DFT results

[r2SCAN meta-GGA] Y2Sc3InN6 (yttrium scandium indium nitride) (space group P4mm, No. 99), Al_In, 1/4 substitution: substitution energy E_sub = -1.9 eV
[AM05] B2 AlRu, W_Al, 1/16 substitution (remark: doubtful: it includes the strain energy of another functional's geometry): substitution energy E_sub = 0.3 eV
[r²SCAN+D3(BJ)] C4Hf2SiTi (space group P3m1, No. 156), Sc_Ti, 1/4 substitution: substitution energy E_sub = 1.3 eV
[r²SCAN+SOC] YNbSi (yttrium niobium silicide) (space group P4/nmm, No. 129), Ta_Nb, 1/8 substitution: substitution energy E_sub = 0.1 eV
[BEEF-vdW] CsGaP (space group Immm), Ge substituting for P, 1 in 10 (remark: doubtful: it includes the strain energy of another functional's geometry): substitution energy E_sub = 1.2 eV
[PET-OMAD-S (machine-learned potential)] CdNa2STe (space group P3m1, No. 156), Al_Cd, 1/9 substitution: substitution energy E_sub = -0.2 eV
[HSE06 hybrid DFT] Ca4Al6O13 (space group I-43m), Sb substituting for Ca, 1 in 8 (remark: doubtful: it includes the strain energy of another functional's geometry): substitution energy E_sub = 6.9 eV
[DFT-LDA] AgSbTe2 (space group I41/amd, No. 141), Ge_Sb, 1/8 substitution: substitution energy E_sub = 0.1 eV
[rVV10] CuO3Si (space group Pmma, No. 51), C_O (2-fold site), 1/24 substitution (remark: not the ground state): substitution energy E_sub = 7.0 eV
[DFT (PBEsol)] As5SY6 (space group C2/m, No. 12), La_Y (site 2 of 2), 1/18 substitution: substitution energy E_sub = 0.2 eV
[HSE06 hybrid DFT] Al2AsP (space group C222, No. 21), Te_As (site 1 of 2), 1/12 substitution (remark: doubtful: it includes the strain energy of another functional's geometry): substitution energy E_sub = 1.4 eV
[DFT (PBEsol)] Ba2FeNbO6 (barium iron niobium oxide) (space group P4/mmm, No. 123), Hf_Nb, 1/4 substitution (remark: not the ground state; doubtful): substitution energy E_sub = -1.3 eV
[BEEF-vdW] Ba-Pt-Zn-In compound BaPtZnIn (space group R3m, No. 160), Fe_Pt, 1/8 substitution (remark: doubtful: it includes the strain energy of another functional's geometry): substitution energy E_sub = 2.4 eV
[r2SCAN meta-GGA] Sr4Fe4O11 (space group Cmmm), S substituting for O (site 1 of 3), 1 in 22 (remark: not the ground state): substitution energy E_sub = 3.4 eV
[r²SCAN+D3(BJ)-ATM] Na2LaBiTe4 (sodium lanthanum bismuth telluride) (space group P2/m, No. 10), Zr_La, 1/4 substitution: substitution energy E_sub = 2.5 eV
[HSE06 hybrid DFT] chalcopyrite AgInTe2, P_Te, 1/16 substitution: substitution energy E_sub = 1.7 eV